Computed values

bare cubic TaN(100), distorted, HfCl4 adsorbed on a full inhibitor layer of bis(dimethylamino)dimethylsilane (bound by SiMe2(NMe2)2 → SiC4H12N* + C2H6N*; 1.3 per nm²), less one molecule per cell,, lateral cell area 1.54 nm², under 10 Pa of gas by transition-state theory on r²SCAN+rVV10 (remark: not checked against measurements; its electronic state is in doubt; the ideal slab's distortion is peculiar to this cell; with estimated vibrations) -> log10 of the equilibrium fractional coverage by the intact molecule, ignoring reactions (250 °C) 0.0
bare Cu(110) slab, bis(ethylcyclopentadienyl)ruthenium adsorbed on a full inhibitor layer of (dimethylamino)trimethylsilane (bound by SiMe3(NMe2) → SiC5H14N* + ½ H2; 1.9 per nm²), lateral cell area 1.08 nm², under 10 Pa of gas by transition-state theory on optB88-vdW//r²SCAN+rVV10 (remark: not checked against measurements; with estimated vibrations) -> log10 of the equilibrium fractional coverage by the intact molecule, ignoring reactions (250 °C) -5.5
bare Rh(111) slab, bis(ethylcyclopentadienyl)ruthenium adsorbed on a full inhibitor layer of butanethiol (bound by BuSH → C4H9S* + ½ H2; 7.0 per nm²), less one molecule per cell,, lateral cell area 0.99 nm², under 10 Pa of gas by transition-state theory on optB88-vdW//r²SCAN+rVV10 (remark: not checked against measurements; its electronic state is in doubt; r2SCAN+rVV10's magnetism here may be an artefact; the reference layer relaxed to a lower form; with estimated vibrations) -> log10 of the equilibrium fractional coverage by the intact molecule, ignoring reactions (250 °C) -6.3
bare Ru(0001) slab, tricarbonyl(trimethylenemethane)ruthenium adsorbed on a full inhibitor layer of (tert-butyl)(dimethylamino)dimethylsilane (bound by SiMe2(tBu)(NMe2) → SiC8H20N* + ½ H2; 1.9 per nm²), less one molecule per cell,, lateral cell area 1.57 nm², under 10 Pa of gas by transition-state theory on rev-vdW-DF2//r²SCAN+rVV10 (remark: not checked against measurements; with estimated vibrations) -> log10 of the equilibrium fractional coverage by the intact molecule, ignoring reactions (250 °C) 0.0
bare TiC(100), tricarbonyl(2,3-dimethylbutadiene)ruthenium adsorbed, 1.21 nm² cell, gas at 10 Pa by transition-state theory on rev-vdW-DF2//r²SCAN+rVV10 (remark: not checked against measurements) -> log10 of the equilibrium fractional coverage by the intact molecule, ignoring reactions (250 °C) -0.9
amorphous HfO2 with 6.7 OH per nm², (cyclopentadienyl)tris(dimethylamido)zirconium adsorbed on a full inhibitor layer of aniline (bound by aniline + OH* → C6H6N* + H2O; 4.2 per nm²), 1.19 nm² cell, gas at 10 Pa by transition-state theory on ωB97M-V//r²SCAN+rVV10 (remark: not checked against measurements; one patch of a glass that a learned potential made; with estimated vibrations) -> log10 of the equilibrium fractional coverage by the intact molecule, ignoring reactions (250 °C) -7.7
amorphous SiO2 with 4.1 OH per nm², hydridodimethylaluminium adsorbed on a full inhibitor layer of (dimethylamino)trimethylsilane (bound by SiMe3(NMe2) + H* → SiC3H9* + C2H7N; 2.8 per nm²), 1.45 nm² cell, gas at 10 Pa by transition-state theory on rev-vdW-DF2//r²SCAN+rVV10 (remark: not checked against measurements; one patch of a glass that a learned potential made; the slab has a lower form; with estimated vibrations) -> log10 of the equilibrium fractional coverage by the intact molecule, ignoring reactions (250 °C) -10.4
amorphous Si3N4 with 4.3 NH2 and 4.3 NH per 100 Å² of surface, tetrakis(dimethylamido)hafnium adsorbed on a full inhibitor layer of 1,2-ethanedithiol (bound by ethanedithiol + NH2* → C2H5S2* + NH3; 3.4 per nm²), lateral cell area 1.16 nm², under 10 Pa of gas by transition-state theory on rev-vdW-DF2//r²SCAN+rVV10 (remark: not checked against measurements; one patch of a glass that a learned potential made; the reference layer relaxed to a lower form; the slab has a lower form; with estimated vibrations) -> log10 of the equilibrium fractional coverage by the intact molecule, ignoring reactions (250 °C) -9.3
a-Al2O3 (F coverage: 7.2 nm⁻²), bis(cyclopentadienyl)ruthenium adsorbed, lateral cell area 1.11 nm², under 10 Pa of gas by transition-state theory on HSE06-D3(BJ)//r²SCAN+rVV10 (remark: not checked against measurements; one patch of a glass that a learned potential made; the slab has a lower form) -> log10 of the equilibrium fractional coverage by the intact molecule, ignoring reactions (250 °C) -3.1
bare W(110) slab, tetrakis(dimethylamido)hafnium adsorbed on a full inhibitor layer of (dimethylamino)dimethyl(octyl)silane (bound by SiMe2(nOct)(NMe2) → SiC11H26N* + CH3*; 1.3 per nm²), less one molecule per cell,, lateral cell area 1.48 nm², under 10 Pa of gas by transition-state theory on rev-vdW-DF2//r²SCAN+rVV10 (remark: not checked against measurements; with estimated vibrations) -> log10 of the equilibrium fractional coverage by the intact molecule, ignoring reactions (250 °C) -6.5
bare Co(0001) slab, H2 adsorbed on a full inhibitor layer of acetylacetone (enol) (bound by Hacac → C5H7O2* + ½ H2; 2.7 per nm²), lateral cell area 1.47 nm², under 10 Pa of gas by transition-state theory on r²SCAN+rVV10 (remark: this method missed its lab check on layers' densities and losses) -> log10 of the equilibrium fractional coverage by the intact molecule, ignoring reactions (250 °C) -8.0
pristine TiN(100), tris(methylcyclopentadienyl)yttrium adsorbed on a full inhibitor layer of aniline (bound by aniline → C6H6N* + ½ H2; 4.5 per nm²), less one molecule per cell,, lateral cell area 1.78 nm², under 10 Pa of gas by transition-state theory on r²SCAN+rVV10 (remark: not checked against measurements; with estimated vibrations) -> log10 of the equilibrium fractional coverage by the intact molecule, ignoring reactions (250 °C) -7.4
disordered RuO2 layer on Ru(0001), with 3.8 OH per nm² (a model of ruthenium's native oxide), tetrakis(dimethylamido)zirconium adsorbed, 1.57 nm² cell, gas at 10 Pa by transition-state theory on optB88-vdW//r²SCAN+rVV10 (remark: not checked against measurements; includes a change of the surface's moments; includes a rearrangement of the surface; its electronic state is in doubt; one patch of a glass that a learned potential made) -> log10 of the equilibrium fractional coverage by the intact molecule, ignoring reactions (250 °C) 0.0
OH-covered Cu2O(100) (5.6 bridging OH per nm²), a model for native Cu oxide, bis(acetylacetonato)dioxomolybdenum adsorbed, lateral cell area 1.43 nm², under 10 Pa of gas by transition-state theory on HSE06-D3(BJ)//r²SCAN+rVV10 (remark: not checked against measurements; crowded by its periodic images; its electronic state is in doubt) -> log10 of the equilibrium fractional coverage by the intact molecule, ignoring reactions (250 °C) -4.5
wurtzite CoO(0001) with 5.7 bridging OH per nm² (a model of native cobalt oxide), bis(ethylcyclopentadienyl)ruthenium adsorbed on a full inhibitor layer of 3-hexyne (bound by hexyne + H* → C6H11*; 2.8 per nm²), less one molecule per cell,, lateral cell area 1.40 nm², under 10 Pa of gas by transition-state theory on optB88-vdW//r²SCAN+rVV10 (remark: not checked against measurements; this method nearly closes the oxide's gap; with estimated vibrations) -> log10 of the equilibrium fractional coverage by the intact molecule, ignoring reactions (250 °C) -4.0
(2×1)-reconstructed Si(100) with each dimer capped by one OH and one H (OH groups all on the same side of the row), MoCl5 adsorbed on a full inhibitor layer of (dimethylamino)trimethylsilane (bound by SiMe3(NMe2) + H* → SiC3H9* + C2H7N; 3.4 per nm²), less one molecule per cell,, lateral cell area 1.18 nm², under 10 Pa of gas by transition-state theory on optB88-vdW//r²SCAN+rVV10 (remark: not checked against measurements; an electron may have moved between the precursor and the surface; with estimated vibrations) -> log10 of the equilibrium fractional coverage by the intact molecule, ignoring reactions (400 °C) -3.4
amorphous TiO2 with 4.1 OH per nm², carrying the product of O-H* + Ru(chd)(CO)3 → O-Ru(CO)3(chd·H)*, H2 adsorbed, 1.46 nm² cell, gas at 10 Pa by transition-state theory on rev-vdW-DF2//r²SCAN+rVV10 (remark: not checked against measurements; one patch of a glass that a learned potential made) -> log10 of the equilibrium fractional coverage by the intact molecule, ignoring reactions (250 °C) -8.7
Mo(110) with a (2×1) array of threefold-coordinated O adatoms at a coverage of 0.5 ML, tricarbonyl(trimethylenemethane)ruthenium adsorbed on a full inhibitor layer of butanethiol (bound by BuSH → C4H9S* + ½ H2; 5.0 per nm²), less one molecule per cell,, lateral cell area 1.82 nm², under 10 Pa of gas by transition-state theory on rev-vdW-DF2//r²SCAN+rVV10 (remark: not checked against measurements; the reference layer relaxed to a lower form; with estimated vibrations) -> log10 of the equilibrium fractional coverage by the intact molecule, ignoring reactions (250 °C) -10.8
hydroxylated m-ZrO2(-111) with 4.5 × 10¹⁴ bridging OH/cm², (2,4-dimethylpentadienyl)(ethylcyclopentadienyl)ruthenium adsorbed, lateral cell area 1.33 nm², under 10 Pa of gas by transition-state theory on ωB97M-V//r²SCAN+rVV10 (remark: not checked against measurements) -> log10 of the equilibrium fractional coverage by the intact molecule, ignoring reactions (250 °C) -4.0
bare (010) surface plane of NiSi (Pnma indexing, shortest cell edge along b), bis(ethylcyclopentadienyl)ruthenium adsorbed on a full inhibitor layer of butanethiol (bound by BuSH → C4H9S* + H*; 4.4 per nm²), lateral cell area 1.13 nm², under 10 Pa of gas by transition-state theory on r²SCAN+rVV10 (remark: not checked against measurements; the slab has a lower form; with estimated vibrations) -> log10 of the equilibrium fractional coverage by the intact molecule, ignoring reactions (250 °C) -7.2
amorphous MoO3 with an OH density of 4.1 nm⁻², as a model of native Mo oxide, bis(ethylcyclopentadienyl)ruthenium adsorbed on a full inhibitor layer of ethanol (bound by EtOH + OH* → C2H5O* + H2O; 3.4 per nm²), lateral cell area 1.46 nm², under 10 Pa of gas by transition-state theory on HSE06-D3(BJ)//r²SCAN+rVV10 (remark: not checked against measurements; its electronic state is in doubt; one patch of a glass that a learned potential made; with estimated vibrations) -> log10 of the equilibrium fractional coverage by the intact molecule, ignoring reactions (250 °C) -5.9
bare TiSi2 (C54) (001), MoCl5 adsorbed on a full inhibitor layer of 3-hexyne (bound by hexyne → C6H9* + H*; 2.6 per nm²), less one molecule per cell,, lateral cell area 1.57 nm², under 10 Pa of gas by transition-state theory on optB88-vdW//r²SCAN+rVV10 (remark: not checked against measurements; the slab has a lower form; with estimated vibrations) -> log10 of the equilibrium fractional coverage by the intact molecule, ignoring reactions (400 °C) 0.0